DFT results

CHCHCC adsorbed on Si-terminated PtSi(011) (axes b < a < c) by optB88-vdW//rev-vdW-DF2 (remark: the same calculation in rev-vdW-DF2 missed its lab check) => formation energy (against CH4(g) and H2(g)) 5.59 eV
CH2C(CH2)N adsorbed on δ-Ni2Si(100) (b < a < c setting) with Ni termination by rev-vdW-DF2 (remark: this method missed its lab check) => formation energy (against CH4(g), NH3(g) and H2(g)) 3.07 eV
F interstitial in amorphous In-Ga-Zn-O (In:Ga:Zn = 2:1:3), at a site where it rests at charge -1 as a fluoride ion, with F bonded to Zn at 2.06 Å, In at 2.19 Å, Zn at 2.44 Å, In at 2.54 Å, Fermi level at the conduction band minimum, against ½F2 by HSE06 (relaxed in HSE06) (remark: a learned potential made the glass; not checked against measurements; one site in one model) => formation energy (charge -1) -2.93 eV
substitutional fluorine impurity (F_O) in amorphous InGaZnO4, at an O site originally bonded to Ga at 1.86 Å, In at 2.17 Å, Zn at 2.18 Å, Zn at 2.19 Å, Fermi level at the conduction band minimum, against ½F2 and ½O2 by r2SCAN (remark: a learned potential made the glass; not checked against measurements; one site in one model; in a larger cell the conduction band may take its electrons) => formation energy (charge -1) 0.37 eV
an interstitial N2 molecule in amorphous In-Ga-Zn oxide (In:Ga:Zn = 3:1:1), at a site beside a void where it rests at charge 0 as an N2 molecule, with N bonded to no metal, and N bonded to no metal, Fermi level at the conduction band minimum, against N2 gas by HISS (remark: a learned potential made the glass; not checked against measurements; without dispersion; one site in one model) => formation energy (charge 0) 0.93 eV
c-CCHCH2CHCHCHCHCH/Cu(111) by RPBE//rev-vdW-DF2 (remark: the same calculation in rev-vdW-DF2 missed its lab check) => formation energy (against CH4(g) and H2(g)) 12.58 eV
vacant Si site near the interface between a pseudomorphic Si0.5Ge0.5 layer and its Si(001) substrate, 0.7 Å into the Si from interface 1, at a site bonded to 1 Ge + 3 Si, Fermi level at the VBM of Si0.5Ge0.5, against Si by r2SCAN (remark: one site in one model; not checked against measurements) => formation energy (charge +2) 4.44 eV, formation energy (charge +1) 3.99 eV
CH2CHCH surface species on a NiSi2(111) slab with silicon termination by rev-vdW-DF2 (remark: this method missed its lab check) => formation energy (against CH4(g) and H2(g)) 2.73 eV